First-principles data

monoclinic K1 Ru1 S2 in C2/c | r2SCAN+rVV10 | ΔE_f -0.77 eV per atom
tetragonal Co2 Rh3 V11 in P4̄m2 | DFT-r2SCAN | cell volume per atom 12.9 Å3/atom
hexagonal Mg1 Pd3 Si1 Sr1 in P6̄m2 | DFT-r2SCAN | mass density 6.82 g cm⁻³ | E_coh 4.11 eV per atom | total DOS at the Fermi energy 0.30 per eV per atom
Cr3F7 in C2/m | r2SCAN+U | magnetization M 0.00 Bohr magnetons per atom
trigonal Bi1 Li1 Se2 in P3̄m1 | DFT-r2SCAN | cell volume per atom 24.5 Å3/atom
tetragonal vanadium dodecaberyllide in I4/mmm | r2SCAN+rVV10 | theoretical bandgap energy 0.00 eV [measured: band gap 0 eV (a metal, no gap)]
orthorhombic H3 Ni1 Ti1 in Cmcm | DFT-r2SCAN | theoretical bandgap energy 0.00 eV
cubic Br6 Cr1 Cs1 Ni1 in F4̄3m | r2SCAN+U | mass density 4.38 g cm⁻³ | formation energy with respect to competing phases 226 meV/atom
hexagonal Be1 Mn3 Si2 Ta3 in P6̄2m | DFT-r2SCAN | mass density 10.26 g cm⁻³ | E_coh 5.63 eV per atom | total DOS at the Fermi energy 0.277 per eV per atom
Tl3Fe2Cl9 in P-3m1, transition: Néel | r2SCAN+U+rVV10 fit to orders, Monte Carlo | Néel point from a spin-model fit to magnetic orders 139 K
tetragonal As6 Rh3 Ru4 Zr4 in I4/mmm | DFT-PBE | theoretical bandgap energy 0.00 eV
orthorhombic Be1 Lu2 O4 in Pnma | DFT-r2SCAN | ΔE_f -3.57 eV per atom
ferruccite (NaBF4) in Cmcm | DFT-PBE | magnetization M 0.00 Bohr magnetons per atom
trigonal Ag1 Cr2 Li1 O4 in P3̄m1 | DFT-r2SCAN | ferromagnetic stabilization energy at fixed geometry -49.5 meV per magnetic atom | Δ(E_↑↓ − E_↑↑) per 1% increase in cell volume 4.80 meV per magnetic atom | volume change on going from antiparallel to parallel spin order 1.20 % | moment magnitude with parallel spin alignment relative to that with antiparallel alignment 1.02 | fraction of the energy advantage of antiparallel over parallel spins lost on a 1% increase in volume 9.7 % | energy of the ferromagnetic state relative to the antiferromagnetic state at the same geometry 50 meV per magnetic atom
monoclinic Ba2 O6 Sr1 W1 in C2/m | PBE0 | ΔE_f -2.81 eV per atom
hexagonal Ni9 Sc2 Si2 Ti6 in P6̄m2 | the learned potential PET-OMATPES, at its own relaxed structure and not DFT's | V (MLIP-relaxed) 13.23 Å3/atom | formation energy E_f from a purely MLIP-based relaxation -0.518 eV per atom | ΔE_hull from MLFF-only structural relaxation 56 meV/atom